Crystal  Symmetry  Case  Method  Remark  Result
Ag3AsO4  R3c  electrons  r2SCAN+SOC  The undoped crystal's own electrons and holes change the coefficient by 10 μV/K or more up to 10¹⁹ per cm³ at 600 K and up to 10¹⁹ at 900 K, and the second set's often at heavier doping and lower temperature too. Those values hang on the gap, and on giving electrons and holes the same relaxation time. r2SCAN usually makes a gap too narrow. HSE06 gives these bands a gap of 1.40 eV  peak relaxation-time-normalized power factor at 300 K 2.9 ×10¹⁰ W/(m K² s); peak relaxation-time-normalized power factor at 600 K 7.8 ×10¹⁰ W/(m K² s); peak relaxation-time-normalized power factor at 900 K 14 ×10¹⁰ W/(m K² s)
Ba3WO6  C2/m  -  r²SCAN  -  cell volume per atom 16.9 Å³/atom